Simulation summary

According to r2SCAN meta-GGA, the (001) surface of NaSbO2 (C2/c) (8.7 Å film) has an ionisation energy of 4.78 eV.
At the HSE06@PBE level, the (311) surface of antifluorite Li₂Te (Fm3̄m, No. 225) (film thickness 11.8 Å) shows an ionisation energy of 5.12 eV.
According to DFT-LDA, the (010) surface of GaIn₅As₆ (Cm, No. 8) (film thickness 13.0 Å) has an ionisation energy of 4.98 eV.
According to r2SCAN meta-GGA, the (100) surface of Na3BiO4 (I-42m) (5.2 Å film) has an ionisation energy of 6.06 eV.
At the r²SCAN+rVV10 level, a sheet of MoAsBr (R3m) (1 layer) (remark: doubtful) shows an ionisation energy of 6.20 eV.
At the r²SCAN+D3(BJ) level, a sheet of BiSbTe₃ (P2/m, No. 10) (layer count 2) shows an ionisation energy of 4.88 eV.
According to PBE0@PBE, the (010) surface of AlGaInP₃ (Cm, No. 8) (film thickness 8.0 Å) has an ionisation energy of 6.28 eV.
According to DFT (PBE), the (010) surface of GeSiN₂O (Cm, No. 8) (film thickness 4.5 Å) has an ionisation energy of 6.29 eV.
At the PBE+D3(BJ) level, a sheet of MoW₂S₃Se₃ (Cm, No. 8) (layer count 2) (remark: doubtful) shows an ionisation energy of 5.36 eV.
At the r²SCAN+rVV10 level, a sheet of Bi₂Sb₂SeTe₅ (C2/m, No. 12) (layer number N = 1) shows an ionisation energy of 5.24 eV.
According to DFT (PBEsol), the (10-11) surface of R8 Si (R-3) (5.8 Å film, hydrogen-capped) has an ionisation energy of 4.69 eV.
According to PBE+D3(BJ), a sheet of rhombohedral Bi2Se3 (R-3m) (2 layers) has an ionisation energy of 5.58 eV.
At the rev-vdW-DF2 level, a sheet of SnGeBi₄Te₈ (C2/m, No. 12) (layer number N = 1) shows an ionisation energy of 5.15 eV.
According to r²SCAN+rVV10, the (100) surface of GaInS₃ (C2/m, No. 12) (film thickness 8.0 Å) has an ionisation energy of 7.08 eV.
At the PW91 level, the (001) surface of Co₂SbAsS₂ (P2₁, No. 4) (film thickness 11.5 Å) shows an ionisation energy of 4.85 eV.
According to DFT-LDA, the (100) surface of HfGeO₄ (Cmmm, No. 65) (film thickness 6.5 Å) has an ionisation energy of 8.38 eV.